Calculated properties

Within rev-vdW-DF2//r²SCAN+rVV10, the reaction BCl3(g) + H* → BCl2* + HCl(g) (exchange with a surface group; the two bonds swap partners) at a surface Ge atom on hydrogen-passivated germanium (001) surface with 2×1 periodicity (slab model with a 2.56 nm² lateral cell) (remark: not checked against measurements) is found to have an activation energy from the adsorbed state of 1.30 eV, a transition state energy with respect to the isolated reactants of 1.01 eV, a reverse activation barrier measured from the adsorbed final state of 0.70 eV and an energetic span of the reaction path, desorption included (largest rise from any state to a later one) of 1.30 eV.
Within optB88-vdW//r²SCAN+rVV10, the reaction O-H* + SiH(NMe2)3 → O-Si(NMe2)3* + H2 (SiH(NMe2)3 = tris(dimethylamino)silane) on methylated amorphous SiO₂ with 2.8 Si-CH₃/nm² and 1.4 OH/nm² (model of SiOCH) (1.45 nm² of surface per supercell) (remark: r2SCAN+rVV10 missed its lab check on barriers; one patch of a glass that a learned potential made; the slab may have a lower form) is found to have an activation barrier from the adsorbed state of 1.78 eV and a TS energy relative to separated reactants of 0.71 eV.
The reaction Ru(chd)(CO)3 → Ru(chd)(CO)2* + CO (Ru(chd)(CO)3 = tricarbonyl(1,3-cyclohexadiene)ruthenium) on Cu₂O(100) with 5.6×10¹⁴ cm⁻² bridging OH (copper native oxide model) (1.43 nm² of surface per supercell) was studied in HSE06-D3(BJ)//r²SCAN+rVV10 (remark: r2SCAN+rVV10 missed its lab check on barriers), where its activation barrier from the adsorbed state equals 1.52 eV and its TS energy relative to separated reactants equals 0.66 eV.
Within rev-vdW-DF2//r²SCAN+rVV10, the etch step *AlBr + *Br → AlBr2(g) (the Al is an adatom, and takes Br from the terrace) on Al(111) whose terrace holds 3.6 Br atoms per nm² (periodic surface cell, 1.10 nm² in area) (remark: not checked against measurements; another form of the site takes a further ligand with no barrier; the saddle may be that of another motion) is found to have a transition-state energy relative to the initial state of the path of 0.06 eV and a reverse reaction barrier with the products still adsorbed of 0.38 eV.
The reaction SiH3Cl(g) → SiH3* + Cl* (dissociative adsorption) at the two atoms of one dimer (bare Ge and bare Ge) on 2×1-reconstructed Si(001), otherwise H-terminated (slab model with a 2.36 nm² lateral cell) was studied in RPBE//r²SCAN+rVV10 (remark: r2SCAN+rVV10 missed its lab check on barriers), where its activation energy from the adsorbed state equals 0.48 eV, its transition state energy with respect to the isolated reactants equals 0.54 eV, its barrier for the reverse reaction equals 1.52 eV and its maximum uphill energy along the reaction pathway, from any state to any later one equals 0.54 eV.
Within RPBE//r²SCAN+rVV10, the reaction 2 As (top layer) → As2(g) + a dimer vacancy (desorption of a group V dimer) at the two atoms of one dimer (bare As and bare As) on bare GaAs (001) slab with a c(4×4)β surface reconstruction (central dimer of the block, 1.28 nm² surface cell) (remark: not checked against measurements; for the first to leave a perfect terrace; no saddle was found) is found to have a forward reaction barrier, Ea,fwd of 3.61 eV.
Within HSE06-D3(BJ)//r²SCAN+rVV10 with a ωB97M-V cluster correction, the etch step (*Si)Ge(OH)3 + HF(g) → *SiH + GeF(OH)3(g) (HF breaking the last Ge-Si back bond) on Si(111) surface with each topmost Si atom bonded to one H atom (simulation box with 1.15 nm² in-plane area) (remark: r2SCAN+rVV10 missed its lab check on barriers) is found to have an activation energy from the adsorbed state of 2.24 eV, a barrier height relative to the separated reactants of 1.70 eV and an E(TS) − E(adsorbed products) of 1.98 eV.
Within HSE06-D3(BJ)//r²SCAN+rVV10, the reaction Mo(PhEt)2 → Mo(PhEt)* + PhEt (Mo(PhEt)2 = bis(ethylbenzene)molybdenum) on AlN(0001) with a mixed 3:1 NH₂:NH₃ termination, one group on every top Al atom (1.00 nm² of surface per supercell) (remark: r2SCAN+rVV10 missed its lab check on barriers; a lower path may exist; from a constrained structure, not a true saddle; the polar slab has an unscreened field) is found to have an activation barrier from the adsorbed state of 1.48 eV.
The reaction Mo(NMe2)4 → C8H23MoN4* + H* (by C-H scission; Mo(NMe2)4 = tetrakis(dimethylamido)molybdenum) on bare W(110) (1.13 nm² cell) was studied in r²SCAN+rVV10 (remark: this method missed its lab check on barriers; a lower, reacted state exists; other bonds change too; the adsorbed molecule has a nearly broken bond), where its activation barrier from the adsorbed state equals 0.47 eV.
The reaction [C5H8O2]H* + RuO4 → [C5H8O2]ORuO2(OH)* at a full inhibitor layer of pivalic acid (bound by tBuCOOH + NH2* → C5H9O2* + NH3; 3.4 per nm²) on a-Si₃N₄ with 4.3 NH₂/nm² and 4.3 NH/nm² (1.16 nm² of surface per supercell) was studied in HSE06-D3(BJ)//r²SCAN+rVV10 (remark: not checked against measurements; an unconfirmed saddle; its edge-sharing tetrahedra may be unusually reactive; its electronic state is in doubt; one patch of a glass that a learned potential made; the slab has a lower form), where its activation barrier from the adsorbed state equals 1.12 eV.
The reaction W(CO)6 → W(CO)5* + CO* (dissociative adsorption) on pristine Ru(0001) surface (slab model with a 1.01 nm² lateral cell) was studied in RPBE//r²SCAN+rVV10 (remark: r2SCAN+rVV10 missed its lab check on barriers; a lower path may exist), where its Ea from an intermediate equals 0.26 eV, its transition state energy with respect to the isolated reactants equals -0.76 eV and its reverse barrier height with respect to an intermediate equals 0.52 eV.
The reaction C4H4N* + H2O → pyrrole + OH* at a full inhibitor layer of pyrrole (bound by pyrrole → C4H4N* + ½ H2; 4.0 per nm²) on pristine Cu(111) (1.48 nm² of surface per supercell) was studied in r²SCAN+rVV10 (remark: this method missed its lab check on layers' densities and losses; includes a rearrangement of the surface), where its activation barrier from the adsorbed state equals 0.29 eV.
The reaction Ge2H6(g) + H* → GeH3* + GeH4(g) (exchange with a surface group; the molecule's Ge atom gives one of its own H atoms to the leaving group, and takes the surface's) at a surface Si atom on H-covered Si(001)-2×1, with one C atom just under the site (2.36 nm² cell) was studied in rev-vdW-DF2//r²SCAN+rVV10 (remark: not checked against measurements), where its activation energy from the adsorbed state equals 1.41 eV, its transition state energy with respect to the isolated reactants equals 1.08 eV, its reverse activation barrier measured from the adsorbed final state equals 1.35 eV and its energetic span of the reaction path, desorption included (largest rise from any state to a later one) equals 1.41 eV.
Within rev-vdW-DF2//r²SCAN+rVV10, the reaction O-[C3H9Si]* + Hf(OtBu)4 → O-Hf(OtBu)3* + [C3H9Si]OtBu (Hf(OtBu)4 = tetrakis(tert-butoxo)hafnium) at a full inhibitor layer of (dimethylamino)trimethylsilane (bound by SiMe3(NMe2) + H* → SiC3H9* + C2H7N; 2.5 per nm²), less one molecule per cell, on amorphous HfO2 with 6.7 OH per nm² (1.19 nm² cell) (remark: not checked against measurements; an unconfirmed saddle; crowded by its periodic images; one patch of a glass that a learned potential made) is found to have an activation barrier from the adsorbed state of 2.00 eV.
Within rev-vdW-DF2//r²SCAN+rVV10, the reaction O-[C4H12NSi]* + MoCl5 → O-MoCl4* + [C4H12NSi]Cl* at a full inhibitor layer of bis(dimethylamino)dimethylsilane (bound by SiMe2(NMe2)2 + H* → SiC4H12N* + C2H7N; 2.0 per nm²) on OH-terminated amorphous TiO₂ (4.1 OH nm⁻²) (1.46 nm² of surface per supercell) (remark: not checked against measurements; one patch of a glass that a learned potential made; the adsorbed precursor is ionized, so this holds only at about one per cell) is found to have an activation barrier from the adsorbed state of 1.05 eV.
The ligand transfer F* + AlCl(CH3)2 → CH3* + AlFCl(CH3), which hands CH3 to a top Ga atom (originally bonded to 3 F and 2 O; already with 1 CH3 in place of as many F) on fluorinated β-Ga₂O₃(010) with 11.6×10¹⁴ F/cm² (periodic surface cell, 1.37 nm² in area) was studied in RPBE//r²SCAN+rVV10 (remark: r2SCAN+rVV10 missed its lab check on barriers; a higher saddle may lie on the way; a lower path may exist; the barrier may be largely the molecule's release from another site; the surface is metastable, as it has a lower form), where its activation energy from the adsorbed state equals 1.39 eV, its TS energy relative to separated reactants equals 1.15 eV and its reverse reaction barrier with the products still adsorbed equals 0.61 eV.
The reaction O-H* + MoOCl4 → O-MoOCl3* + HCl on O-covered TiN(111) (1 ML O in the sites the next N layer would occupy), 1/3 of the O carrying H (0.93 nm² of surface per supercell) was studied in optB88-vdW//r²SCAN+rVV10 (remark: r2SCAN+rVV10 missed its lab check on barriers; a lower path may exist; includes a rearrangement of the surface), where its activation barrier from the adsorbed state equals 0.70 eV.
Within ωB97M-V//r²SCAN+rVV10, the etch step CF4(g) → CF3 (on 1 O) + F (on 1 Zr) (CF4 breaking its C-F bond) on unmodified (1̄11) face of monoclinic-phase ZrO₂ (periodic surface cell, 1.33 nm² in area) (remark: not checked against measurements) is found to have an activation energy from the adsorbed state of 2.31 eV, a TS energy relative to separated reactants of 1.93 eV, a reverse activation barrier, Ea,rev of 4.15 eV and an effective activation energy Ea,eff (largest uphill climb from any state to a later one) of 2.31 eV.
The etch step (*NH)2(*O)SiF + H2O(g) → (*NH)(*O)SiF(OH) + *NH2 (H2O breaking the Si-N back bond) on NH₂/OH/NH-terminated a-Si₂N₂O (1.7, 3.4 and 3.4 groups/nm², respectively) (1.18 nm² cell, at the silicon atom that initially has bonds of 1.59 Å to fluorine, 1.64 Å to oxygen and 1.69 and 1.71 Å to nitrogen and loses the 1.71 Å bond) was studied in RPBE//r²SCAN+rVV10 (remark: r2SCAN+rVV10 missed its lab check on barriers; its edge-sharing tetrahedra may be unusually reactive; one patch of a glass that a learned potential made; one site of one small amorphous model; the surface is metastable, as it has a lower form), where its activation energy from the adsorbed state equals 1.33 eV, its barrier height relative to the separated reactants equals 1.27 eV and its reverse activation barrier equals 1.62 eV.
The reaction HfCp(NMe2)3 → C11H22HfN3* + H* (by C-H scission; HfCp(NMe2)3 = (cyclopentadienyl)tris(dimethylamido)hafnium) on pristine Co(0001) (0.84 nm² of surface per supercell) was studied in RPBE//r²SCAN+rVV10 (remark: r2SCAN+rVV10 missed its lab check on barriers; crowded by its periodic images), where its activation barrier from the adsorbed state equals -0.61 eV and its TS energy relative to separated reactants equals 1.28 eV.
The reaction H2O(g) + CH3* → OH* + CH4(g) (exchange with a surface group; the molecule's H atom bonds to the surface group's C atom, and the rest of the molecule stays on the surface) at a surface Ga atom on otherwise clean GaN(11-20) (a neighbouring N bears H, 1.14 nm² cell) was studied in rev-vdW-DF2//r²SCAN+rVV10 (remark: not checked against measurements; the saddle covers only part of the step), where its activation energy from the adsorbed state equals 1.29 eV, its ETS relative to the separated reactants equals -0.16 eV and its overall barrier for reaction and desorption, taken as the largest uphill energy difference from any earlier to any later state equals 1.29 eV.
The etch step *PtCl3 + *Cl → PtCl4(g) (the Pt is an adatom, and takes Cl from the terrace) on Pt(111) whose terrace holds 5.6 Cl atoms per nm² (periodic surface cell, 1.07 nm² in area) was studied in rev-vdW-DF2//r²SCAN+rVV10 (remark: not checked against measurements; a higher saddle may lie on the way; its electronic state is in doubt), where its ΔE‡ equals 0.51 eV and its reverse reaction barrier with the products still adsorbed equals 0.36 eV.